When the hafnium titanium carbide HfTi5C3 (space group P31m, #157) is calculated with HSEsol, the density of electronic states g(E) within roughly 0.2 eV on either side of the Fermi level is 0.389 states/eV per atom.
When GdTi2Mn3 (space group P4/mmm) is calculated with LDA (remark: not the ground state), the density of electronic states g(E) within roughly 0.2 eV on either side of the Fermi level is 1.086 states/eV per atom, the spin polarization around the Fermi energy is -47.53 % and the largest single-site spin moment (m_max) is 6.912 μB.
We ran LDA on the Ag-Cu-In-Bi compound AgCuIn2Bi2 (space group F222, #22) and found that its density of electronic states g(E) within roughly 0.2 eV on either side of the Fermi level is 0.391 states/eV per atom.
We ran HSE06 on Mo2TiSi3 (space group Amm2) (+1.5% uniaxial strain along [010]) and found that its density of electronic states g(E) within roughly 0.2 eV on either side of the Fermi level is 0.079 states/eV per atom, its strain-induced change in total energy is 3.218 meV/atom and its uniaxial stress σ (positive in tension) is 4.832 GPa.